Simulation summary

| Crystal | Symmetry | System | Theory | Remark | Substitution energy [eV] |
|---|---|---|---|---|---|
| orthorhombic ordered TiSi0.5Ge0.5 | Pmmm, orthorhombic | Ge-site Ga, 1 in every 8, with -1.2% equibiaxial strain parallel to (100) in the ordered crystal's frame | SevenNet-0 (machine-learned potential) | - | -0.42 |
| Na2Te | Pnma | As substituting for Te, 1 in 8 | GGA-PBE | - | 2.35 |
| trigonal Sc2InN3 | P-3m1, trigonal | Sc-site Ti (site 1 of 2), sublattice concentration 1/12 | PET-OMat-S (machine-learned potential) | - | 0.64 |
| cubic ordered Sn0.25Si0.75C | P-43m, cubic | Sn-site Al, sublattice concentration 1/8 | r²SCAN+D3(BJ) | doubtful | -1.03 |
| beta-cristobalite SiO2 | I-42d | F substituting for O, 1 in 16 | PBEsol+D3(BJ) | doubtful: it includes the strain energy of another functional's geometry | 3.81 |
| monoclinic ordered Sn0.1Si0.4Ge0.5 | Cm, monoclinic | Si-site Bi (site 4 of 4), sublattice concentration 1/12 | LDA | doubtful: it includes the strain energy of another functional's geometry | 1.22 |
| orthorhombic CsCaCl3 | Cmmm, orthorhombic | Ca-site Bi, 1 in every 6, with -1.5% equibiaxial strain parallel to (110) in the ordered crystal's frame | PET-OMat-S (machine-learned potential) | - | 5.93 |
| hexagonal graphite (C) | - | substitutional P (site 1 of 2), sublattice concentration 1/36 | rev-vdW-DF2 | - | 3.44 |